Computed values

1. wurtzite AlN [P63mc], Be on Al's site next to Ge on Al's site, charge +1, spin 1/2, about C1 symmetry, nucleus: Al with 4 N at 1.87 to 1.90 Å, 1.89 Å from the atom with the most spin: DFT-HSE06 (remark: the isotropic part lacks core polarization) principal ²⁷Al hyperfine coupling of smallest magnitude -24.9 MHz, ²⁷Al principal hyperfine constant A$_{ii}$ (middle in magnitude) -27.6 MHz, largest-magnitude principal component of A(²⁷Al) -28.4 MHz